{"formula": "VTi3Si4", "sg": "Pmmm, #47", "case": "biaxially strained by +1.5% in the (010) plane", "xc": "optB86b-vdW", "remark": "doubtful: the average over energy may be far from the value at the Fermi level itself, and can even change the other way", "density of states within about 0.2 eV of the Fermi level [states/eV per atom]": 0.691}
{"formula": "Al3In4P3As4", "sg": "R3m, #160", "case": "biaxially strained by -1% in the (0001) plane", "xc": "GGA-PBE", "remark": "doubtful: the gap is so narrow that the bands may be inverted", "mean electron mass [m_e]": 0.04}
{"formula": "WSeS", "sg": "P-3m1, #164", "xc": "PBE+D3(BJ)", "hole mass (harmonic mean over directions) [m_e]": 0.716}
{"formula": "GaAuBr4", "case": "2D sheet, in the unit cell of AgGaBr4", "xc": "GGA-PBE", "remark": "doubtful", "hole mass (harmonic mean over directions) [m_e]": 2.190}